Formula & Case & Functional & Remark & Result \\
\hline
adsorbed SiI on the Si-terminated (110) surface of Mo3Si at a preadsorbed Si coverage of 17.7 atoms nm⁻² & 1.35 nm² of surface per periodic cell & rev-vdW-DF2 & the surface itself rearranges; the search may have missed a lower arrangement of the layer & nearest-neighbor distance from adsorbate Si to surface Si 2.40 Å; d(Si–I) in the adsorbate 2.49 Å \\
SiH3SiH2SiH2/(CH3)3CN-covered tetragonal MoSi2(112) (Si-terminated, 2.4 (CH3)3CN/nm²) & 1.65 nm² of surface per periodic cell & rev-vdW-DF2 & - & nearest-neighbor distance from adsorbate Si to surface Si 2.42 Å; d(Si–H) in the adsorbate 1.50 Å; longest Si-Si bond length in the adsorbate 2.37 Å \\
Si2H6 adsorbed on Ru/Si-terminated CsCl-type RuSi(110) precovered with 7.2 Cl per nm² & 0.97 nm² cell & rev-vdW-DF2 & the surface itself rearranges; the layer rearranges into a higher form than its reference, and a lower one may exist & nearest-neighbor distance from adsorbate Si to surface Si 2.42 Å; smallest bond length between Si of the adsorbate and Ru of the surface 2.49 Å; smallest bond length between H of the adsorbate and Ru of the surface 1.68 Å; longest Si-H bond length in the adsorbate 1.79 Å; d_Si–Si of the adsorbed species 2.60 Å \\
adsorbed SiH2I on the Si-terminated (10-12) surface of TaSi2 at a preadsorbed Si coverage of 11.8 atoms nm⁻² & 1.53 nm² of surface per periodic cell & rev-vdW-DF2 & - & nearest-neighbor distance from adsorbate Si to surface Si 2.34 Å; d(Si–H) in the adsorbate 1.49 Å; d(Si–I) in the adsorbate 2.50 Å \\